Simulation summary

- Fe4ZnGa (C2/m): r2SCAN+SOC magnetization M 1.61 Bohr magnetons per atom
- HfRuFeGa (F-43m), (110) surface, 8.6 Å film: SOGGA magnetization M 0.32 Bohr magnetons per atom
- Co₂Pt₃Cu (No. 123): EV93 magnetization M 0.81 Bohr magnetons per atom
- VOF₂ (No. 44), nanosheet, 2 layers thick: rev-vdW-DF2 magnetization M 0.25 Bohr magnetons per atom
- Tl2ReCl2Br4 (C2/m), (110) surface, 23.0 Å film: r²SCAN (remark: not the ground state) magnetization M 0.33 Bohr magnetons per atom
- Ni₅In (No. 65): GAM magnetization M 0.29 Bohr magnetons per atom
- EuI₂(100) surface (No. 62), 12.1 Å thick film: r²SCAN magnetization M 2.33 Bohr magnetons per atom
- MnAgAl₂(110) surface (No. 123), 5.9 Å thick film: MS-B86bl magnetization M 0.79 Bohr magnetons per atom